Formula; Symmetry; System; Theory; Remark; Top optical phonon [cm⁻¹]; lab value
Sc3CoAl3Ge2; #189; -; DFT-PBEsol; without LO-TO splitting; 387; -
LaPtGe2Al; #107; -; DFT-HSE06; without LO-TO splitting; 348; -
AlTe (aluminium monotelluride); #225; +1.5% uniaxial strain along [001], other dimensions held; PET-OMAD-S (machine-learned potential); without LO-TO splitting; 165; -
FeRu3Ga12; #38; +3.6% biaxial strain in the (001) plane, other dimensions held; PET-MAD-S 1.6 (machine-learned potential); without LO-TO splitting; 297; -
MoNi4; #87; +3% biaxial strain in the (001) plane; DFT-PBEsol; without LO-TO splitting; 255; -
Al4N3Sb; #25; -; DFT-HSE06; without LO-TO splitting; 693; -
TlGa4AlP6; #156; -; PET-OMat-S (machine-learned potential); without LO-TO splitting; 434; -
rock-salt ScSe; Fm-3m; -; optB88-vdW; without LO-TO splitting; 233; -
ordered NiMo0.5W0.5Ge2Si2; #21; -; DFT-r2SCAN; without LO-TO splitting; 354; -
Nb2CSb MAX phase; -; -; SevenNet-0 (machine-learned potential); without LO-TO splitting; 498; -
ScZrTi2As2; #107; on the lattice of ScZrTi2Sb2; DFT-PBEsol; without LO-TO splitting; 272; -
SnCuGe; #216; -; AM05; without LO-TO splitting; 169; -
4H-germanium; -; -2.4% uniaxial strain along [11-20]; DFT-r2SCAN; without LO-TO splitting; 304; unstrained Ge (diamond, Fd-3m): highest zone-centre phonon = 300.7 cm⁻¹ (single crystal, 298 K, Raman scattering)
CsInSe2; #119; on the lattice of CsInTe2; DFT-PBEsol; without LO-TO splitting; 185; -
FePt2Hg; #123; on the lattice of FePt2Zn; DFT-PBEsol; without LO-TO splitting; 316; -
LiCuSc2Se4; I-42m; -; DFT-r2SCAN; without LO-TO splitting; 316; -